Computed values

- Co1 Ni3 Pd2 in P3m1, No. 156: HSE E_f -0.10 eV atom⁻¹
- Co2 Ga2 La1 in I4/mmm, No. 139: MACE-MPA-0 (machine-learned potential) E_f -0.42 eV atom⁻¹
- TiMoGe4 in F222: r²SCAN+SOC E_f -0.21 eV atom⁻¹
- As1 In3 P2 in P6_3mc, No. 186: r²SCAN E_f -0.37 eV atom⁻¹
- Ga4 In1 Sb5 in Imm2, No. 44: GGA-PBEsol E_f -0.10 eV atom⁻¹
- C3 Si1 Ti4 in Pm-3m, No. 221: r²SCAN E_f -0.53 eV atom⁻¹
- Mo2Si in I4/mcm: HSE E_f -0.30 eV atom⁻¹
- SnCuGe in F-43m: PET-OMat-S (machine-learned potential) E_f 0.08 eV atom⁻¹
- Na2ZrCl6 in I4/m: r²SCAN+D3(BJ)-ATM E_f -2.13 eV atom⁻¹ [experimental value: Na2ZrCl6 (P-3m1): formation enthalpy = -1835 kJ/mol, or -2.113 eV/atom (298 K)]
- Ag3 Cu1 in I4/mmm, No. 139: HSE E_f 0.06 eV atom⁻¹
- Bi2 Eu1 K3 S6 in C2/m, No. 12: r²SCAN E_f -1.26 eV atom⁻¹
- Ge1 O4 Sr2 in Fddd, No. 70: SevenNet-0 (machine-learned potential) E_f -2.56 eV atom⁻¹